With r2SCAN+U, we obtain for Cs2MnVF6 [Fm-3m] a computed lowest direct bandgap of 3.60 eV. With r²SCAN, we obtain for KCuSe2 [Pmmm] a density ρ of 3.97 g/cm^3, an energy relative to competing phases of 39 meV/atom, a cohesive energy Ec of 3.11 eV atom⁻¹ and a Fermi-level density of states of 0.23 per eV per atom. Calculations on LuMo3B8 [P6/mmm] with r²SCAN yield an E_f of -0.46 eV atom⁻¹. Calculations on ZrTiS4 [P2/m] with HSE06+D3 yield a net spin moment of 0.00 μB/atom.